Calculated properties

OH-terminated amorphous HfO₂ (6.7 OH nm⁻²), C atom (in a molecule with no bond to the surface; bonded to 3 C and Ru; one of 2 alike) of intact adsorbed Ru(EtCp)2, coverage 0.84 × 10¹⁴ cm⁻² by r²SCAN ΔSCF on r²SCAN+rVV10 geometries (remark: its lab check passed, but had no case like this; one small patch, and a learned potential made the glass) => E_B(C 1s) (adsorbate-free surface E_vac = 0, calibrated to one experimental line) 289.29 eV
amorphous ternary oxide containing indium and zinc in a mole ratio of 1 to 2, O atom (bonded to 4 In; 3.65 Å from the defect) at interstitial H (charge -1; as H on metal; nearest metals Zn at 1.6 Å, In at 1.9 Å, Zn at 2.1 Å, Zn at 2.6 Å and Zn at 3.2 Å) by LAK on r²SCAN geometries (remark: such values missed their lab check; a learned potential made the glass; usually not the lowest form at this charge; the sign means little, as η is near 1) => electric quadrupole coupling constant C_Q of the O-17 nucleus -0.68 MHz